Computed values

compound; symmetry; system; functional; calculated widest band gap in the vicinity of the Fermi level [eV]; calculated energy separation between the highest filled and lowest empty states [eV]; lab value
tetragonal MgZnO2; I4_1/amd, #141; neutral vacancy on the oxygen sublattice, 32-atom cell; optB88-vdW; 1.461; 1.461; Mg0.5Zn0.5O (alloy): band gap = 4.5 eV (film)